Simulation summary

CaSi (Cmcm), point defect v_{Si} by PBEsol + dilute-defect thermodynamics (remark: the same calculation in r2SCAN missed its lab check on diffusion in compounds) -> effective (Arrhenius) formation energy at 300 °C (stoichiometric crystal) 1.58 eV, effective (Arrhenius) formation energy at 300 °C (0.2 at.% excess Ca) 0.00 eV, effective (Arrhenius) formation energy at 300 °C (0.2 at.% excess Si) 2.55 eV
gas-phase insertion Pt(CH3)3Cp + SiH2 → Pt(SiH2CH3)(CH3)2Cp by PBE0-D3(BJ)//ωB97X-D3(BJ) (remark: the same calculation in ωB97M-V missed its lab check on transition metals' reaction enthalpies) -> reaction enthalpy at 298 K -365.3 kJ/mol